DFT results

gaseous ZrCl3(NEtMe)⁻, doublet, anion of: trichloro(ethylmethylamido)zirconium by ωB97X-D3(BJ) -> maximum Cl-Zr-N angle 126 °